{"formula": "AgGa3Sc2", "sg": "P3m1, no. 156", "xc": "SOGGA", "density of states within about 0.2 eV of the Fermi energy [states/eV per atom]": 0.349}
{"formula": "AuCuGa4", "sg": "P4/mmm", "xc": "rev-vdW-DF2", "density of states within about 0.2 eV of the Fermi energy [states/eV per atom]": 0.297}
{"formula": "Co2Ir", "sg": "P-6m2, no. 187", "xc": "DFT (PBEsol)", "remark": "not the ground state", "density of states within about 0.2 eV of the Fermi energy [states/eV per atom]": 1.321, "spin polarization P close to the Fermi level [%]": 5.60, "arithmetic mean of the Voigt and Reuss shear moduli [GPa]": 138.8, "Hill-averaged Young's modulus [GPa]": 353.9, "c11 [GPa]": 504.8, "c12 [GPa]": 192.4}
{"formula": "Cu3Mo3Ru2", "sg": "P-4m2, no. 115", "xc": "DFT (PBEsol)", "density of states within about 0.2 eV of the Fermi energy [states/eV per atom]": 0.836, "arithmetic mean of the Voigt and Reuss shear moduli [GPa]": 65.88, "Hill-averaged Young's modulus [GPa]": 181.7, "c11 [GPa]": 273.7, "c12 [GPa]": 233.2, "c13 [GPa]": 228.3}
{"formula": "Ba2CaNbO6", "sg": "C2/m, no. 12", "case": "-4.5% uniaxial strain along [100]", "xc": "r2SCAN meta-GGA", "density of states within about 0.2 eV of the Fermi energy [states/eV per atom]": 0.933, "elastic strain energy [meV per atom]": 15.06, "uniaxial stress σ (positive in tension) [GPa]": -7.050}
{"formula": "PtTa", "sg": "Cmcm, no. 63", "xc": "DFT-LDA", "density of states within about 0.2 eV of the Fermi energy [states/eV per atom]": 0.916, "mean magnitude of the group velocity on the Fermi surface [10⁵ m/s]": 3.175}
{"formula": "MoNbS6V", "sg": "Cm, no. 8", "case": "+2% biaxial strain in the (001) plane, other dimensions held", "xc": "r2SCAN+D3(BJ)", "density of states within about 0.2 eV of the Fermi energy [states/eV per atom]": 0.417, "elastic strain energy [meV per atom]": 11.61, "average in-plane normal stress (+ tensile, − compressive) [GPa]": 4.855}
{"formula": "Ir3LaPt2", "sg": "P6/mmm, no. 191", "case": "on the lattice of LaIr3Ni2", "xc": "HSE06 hybrid DFT", "density of states within about 0.2 eV of the Fermi energy [states/eV per atom]": 0.542}
{"formula": "MgHfZnGa", "sg": "Pmmm", "case": "+2.25% biaxial strain in the (010) plane", "xc": "DFT-LDA", "density of states within about 0.2 eV of the Fermi energy [states/eV per atom]": 0.352, "mean magnitude of the group velocity on the Fermi surface [10⁵ m/s]": 5.969}
{"formula": "Hg3SnSeTe3", "sg": "P4/mmm", "case": "on the lattice of Pb3SnSeTe3", "xc": "DFT-LDA", "density of states within about 0.2 eV of the Fermi energy [states/eV per atom]": 0.603}
{"formula": "Ga3In2P4Sb", "sg": "Imm2, no. 44", "case": "on the lattice of Ga3In2As4Sb", "xc": "MS2", "density of states within about 0.2 eV of the Fermi energy [states/eV per atom]": 0.036}
{"formula": "AuBaSn", "sg": "P-6m2, no. 187", "xc": "AM05", "density of states within about 0.2 eV of the Fermi energy [states/eV per atom]": 0.663, "mean magnitude of the group velocity on the Fermi surface [10⁵ m/s]": 4.353}
{"formula": "GaNi2Pt", "sg": "I-4m2, no. 119", "xc": "PBEsol+SOC", "density of states within about 0.2 eV of the Fermi energy [states/eV per atom]": 1.210, "maximum atom-resolved spin moment [μ_B]": 0.037}
{"formula": "NbWMo4", "sg": "Cmm2", "xc": "optB88-vdW", "density of states within about 0.2 eV of the Fermi energy [states/eV per atom]": 0.542}
{"formula": "Sn2GeSi", "sg": "Fmm2", "case": "-0.5% biaxial strain in the (100) plane", "xc": "DFT (PBEsol)", "density of states within about 0.2 eV of the Fermi energy [states/eV per atom]": 0.118, "elastic strain energy [meV per atom]": 0.348, "average in-plane normal stress (+ tensile, − compressive) [GPa]": -0.364}
{"formula": "Ag5Sn", "sg": "R32", "case": "on the lattice of Pd5Sn", "xc": "r2SCAN meta-GGA", "density of states within about 0.2 eV of the Fermi energy [states/eV per atom]": 0.234, "directionally averaged bare plasma frequency [eV]": 6.481, "in-plane Drude plasma frequency [eV]": 6.542, "bare c-axis plasma frequency ωp,c [eV]": 6.359, "mean ρ0 × λ over crystal directions [10⁻¹⁶ Ω m²]": 12.77, "in-plane ρ0 × λ (⊥ c) [10⁻¹⁶ Ω m²]": 12.01}